Simulation summary

Formula	Space group	Method	Result
Pd$_{6}$Cu$_{6}$In$_{2}$Sn	C2/m, monoclinic	r2SCAN	average distance between Sn and its 12 nearest neighbours 2.763 Å; average distance between In and its 12 nearest neighbours 2.768 Å
Ag$_{7}$InSn$_{2}$	C2/m, monoclinic	r2SCAN	average distance between Sn and its 12 nearest neighbours 3.042 Å; average distance between In and its 12 nearest neighbours 2.978 Å
Nb$_{8}$SnAu$_{3}$C$_{4}$	Imm2, orthorhombic	r2SCAN	average distance between Sn and its 12 nearest neighbours 3.081 Å
Ag$_{21}$AlSn$_{2}$	Immm, orthorhombic	PBEsol	average distance between Sn and its 12 nearest neighbours 2.912 Å